Simulation summary

* SrH2 (Fm-3m): r2SCAN+D3(BJ) polycrystalline longitudinal sound velocity 4.961 km s⁻¹, vt (polycrystal) 2.994 km s⁻¹, Debye characteristic temperature from elastic data 387.1 K